{"compound": "Ru(0001) with one hcp-bound O atom per four top-layer Ru atoms (2×2 periodicity)", "system": "surface Ru atom (bonded to 9 Ru, and to I of the adsorbate; 1.2 Å below the adsorbate-free surface's top heavy atom; one of 2 alike) beside intact adsorbed TiI4, coverage 0.99 × 10¹⁴ cm⁻²", "method": "PBEsol ΔSCF on r2SCAN+rVV10 geometries", "remark": "its lab check passed, but had no case like this; partly dissociated, with a bond stretched by over 18%; at best metastable, as a reacted form is lower; a bond of the surface opens", "BE(Ru 3d5/2) relative to the Fermi edge with single-line experimental calibration [eV]": 279.61, "EB(Ru 3d5/2) − EB(substrate Ru 3d5/2) [eV]": -0.38}